{"compound": "a regular Si-O bond near the interface of Si4O5N2 on Si(001)", "system": "1.4 Å into the amorphous Si4O5N2 from interface 1, total charge 0, reaction: among the atoms of Si-O + HF, a step that breaks F-H and forms Si-F and O-H", "method": "HISS", "remark": "one path at one site in one model; a more direct path may be much lower; not checked against measurements", "apparent activation energy relative to the separated neutral site and gas-phase HF [eV]": 1.57}